Computed values

Calculations on intermetallic YPtIn [P-62m] (r2SCAN structure) with r2SCAN+SOC + Boltzmann transport with a constant relaxation time (remark: the same calculation in r2SCAN missed its lab check on Hall coefficients for a constant mean free path; so anisotropic that a polycrystal's value can lie far from the mean) yield an ordinary weak-field Hall coefficient at 295 K (negative if electron-like) (field along a) of 3.34 ×10⁻¹⁰ m³/C, an ordinary weak-field Hall coefficient at 295 K (negative if electron-like) (field along c) of 15.7 ×10⁻¹⁰ m³/C and an ordinary weak-field Hall coefficient at 295 K (negative if electron-like) (averaged over directions) of 7.45 ×10⁻¹⁰ m³/C.